We ran HSE06@PBE on zinc-blende SiC ((001)-plane biaxial strain: +2%) and found that its computed smallest direct gap is 5.683 eV. In experiments on unstrained SiC (3C, F-43m), the smallest direct gap is 6.0 eV (298 K).

We ran DFT (PBE) on Ti2SeS [Imm2] ((100) in-plane biaxial strain of +1.5%, no out-of-plane cell relaxation) (remark: doubtful) and found that its density of states within about 0.2 eV of the Fermi level is 0.216 states/eV per atom.

We ran DFT (PBEsol) on InGaAl2P4 [Pmm2] and found that its lowest optical phonon at the zone centre (negative if imaginary) is 72.51 cm⁻¹ and its mean electronic relative permittivity is 9.576.

When GaAlAs2 [Cm] (under uniaxial strain of +1.6% in the [100] direction) is calculated with MACE-MPA-0+D3(BJ) (machine-learned potential), the volume is 23.0 Å³/atom.